Q: What does DSH give for the Br_i^{0} defect in CsYCdBr6 (No. 149) (27-atom cell) (remark: doubtful)?
A: The calculated widest gap near the Fermi level is 3.877 eV.

Q: What does HSE12+SOC give for the Se_O defect (6-fold site) in Li7TaO6 (No. 146) (1 in 24)?
A: The calculated widest gap near the Fermi level is 5.076 eV and the calculated gap between filled and empty levels is 5.076 eV.

Task: estimate the hybrid DFT (HSE06) result for Si4CSnGe2 (No. 8).
Answer: volume 19.5 Å³/atom

Task: estimate the BEEF-vdW result for the (100) surface of NaMg2InSe4 (I-42m) (12.5 Å film).
Answer: electron affinity 4.51 eV

Q: What does DFT-PBEsol give for Li substituting for Au in Zr3Au2Al (Fd-3m) (1 in 8) (remark: doubtful: the moment doesn't fit the electron count, so bands are partly filled on this k-mesh)?
A: The net spin moment of the cell is 0.555 μB and the largest spin moment on one atom is 0.069 μB.

Q: What does AM05 give for CoPtCu2 (No. 139)?
A: The net magnetic moment is 0.52 μB/atom.

Task: estimate the DFT (r2SCAN) result for a neutral Ca vacancy in CaLaAsSe (R3m) (28-atom cell).
Answer: mean outward shift of the defect site's first shell of neighbours 0.067 Å and largest shift of a host atom 0.112 Å

Q: What does DFT (r2SCAN) give for a (11-20)-oriented surface of PbHfO3 (No. 148) (8.5 Å film)?
A: The surface energy is 0.82 J/m2.